Calculated properties

According to HSE06-D3//r²SCAN+rVV10, EtSH adsorbed on amorphous Al2O3 with 7.2 OH per nm² (molecular adsorbate, areal density 0.90 nm⁻²) (remark: not checked against measurements; one small patch, and a learned potential made the glass; the surface is metastable, as it has a lower form) has an adsorption energy E<sub>ads</sub> (negative = exothermic) of -0.89 eV.